DFT results

The reaction 1/2 H2(g) → H(surface) on initially clean Rh(100) after adsorption of 27.9 H atoms per nm² (lateral cell area of 1.15 nm²) was studied in r2SCAN+rVV10 (remark: this method missed its lab check; its electronic state is in doubt; r2SCAN+rVV10's magnetism here may be an artefact), where its mean reaction energy (from zero up to this coverage) equals -0.47 eV and its mean reaction energy (from 20.9 per nm² up to this coverage) equals -0.25 eV.
The reaction H(g) → H(surface) on β-Si<sub>3</sub>N<sub>4</sub>(10-10) after adsorption of 9.1 hydrogen atoms per nm² on the clean surface (lateral cell area of 1.32 nm²) was studied in rev-vdW-DF2//r2SCAN+rVV10 (remark: not checked against measurements; a rebuilt layer, which a real surface needn't reach), where its mean reaction energy (from zero up to this coverage) equals -3.89 eV.
The reaction HBr(g) → Br(surface) + 1/2 H2(g) on initially bare Al(100), after adsorbing 0.8 Br per nm² (1.27 nm² cell) was studied in r2SCAN+rVV10 (remark: this method missed its lab check), where its mean reaction energy (from zero up to this coverage) equals -1.35 eV.
The reaction 1/2 O2(g) → O(surface) on Ge(100)-(2×1), with one Cl on each dimer atom, after adsorbing 6.3 O per nm² (1.28 nm² cell) was studied in RPBE//r2SCAN+rVV10 (remark: r2SCAN+rVV10 missed its lab check on metals; a rebuilt layer, which a real surface needn't reach), where its mean reaction energy (from zero up to this coverage) equals -1.94 eV and its mean reaction energy (from 3.1 per nm² up to this coverage) equals -2.09 eV.
Within HSE06//r2SCAN+rVV10, the reaction H(surface) + HF(g) → F(surface) + H2(g) on 4H-SiC(000-1) surface with every top-layer C capped by one H, after 9.2 H per nm² are exchanged for F (lateral cell area of 0.98 nm²) (remark: r2SCAN+rVV10 missed its lab check on metals; a rebuilt layer, which a real surface needn't reach; on the hexagonally stacked one of this polytype's two terraces; this coverage is unstable against its neighbours, or a lower structure was missed) is found to have a mean reaction energy (from zero up to this coverage) of 0.55 eV and a mean reaction energy (from 6.1 per nm² up to this coverage) of 0.15 eV.
Within rev-vdW-DF2//r2SCAN+rVV10, the reaction 1/2 H2(g) → H(surface) on initially clean Ru(10-10) after adsorption of 26.2 H atoms per nm² (lateral cell area of 0.92 nm²) (remark: r2SCAN+rVV10 missed its lab check; r2SCAN+rVV10's magnetism here may be an artefact) is found to have a mean reaction energy (from zero up to this coverage) of -0.30 eV and a mean reaction energy (from 17.4 per nm² up to this coverage) of 0.07 eV.
Within RPBE//r2SCAN+rVV10, the reaction I(g) → I(surface) on C54-TiSi<sub>2</sub>(001), restructured from the clean surface, after adsorbing 11.5 I per nm² (lateral cell area of 1.57 nm²) (remark: not checked against measurements; a rebuilt layer, which a real surface needn't reach) is found to have a mean reaction energy (from zero up to this coverage) of -1.72 eV.
The reaction O(surface) + H2S(g) → S(surface) + H2O(g) on S-substituted MgO(100) (5.7 O per nm² replaced, starting from the bare surface) (lateral cell area of 1.41 nm²) was studied in RPBE//r2SCAN+rVV10 (remark: not checked against measurements; a rebuilt layer, which a real surface needn't reach), where its mean reaction energy (from zero up to this coverage) equals 0.63 eV and its mean reaction energy (from 2.8 per nm² up to this coverage) equals 0.85 eV.